DFT results

| Crystal | Space group | System | Functional | Longest Cu–neighbour distance in the first coordination sphere [angstrom] | ε_⊥ (normal to the (001) plane) [%] |
|---|---|---|---|---|---|
| Cu2AlGaO4 | Imm2 | +1% biaxial strain in the (001) plane | r²SCAN | 1.883 | -0.636 |